Calculated properties

According to HSE06 hybrid DFT, ordered Na1.5Li0.5BeS2 (Cm, no. 8) (remark: doubtful: it includes the strain energy of another functional's geometry) has an energy of mixing from Na2BeS2 and Li2BeS2 in the Ibam structure of 15.26 meV/atom. According to HISS, NaLiBeS2 (Ima2) (remark: doubtful: it includes the strain energy of another functional's geometry) has an energy of mixing from Na2BeS2 and Li2BeS2 in the Ibam structure of 25.61 meV/atom.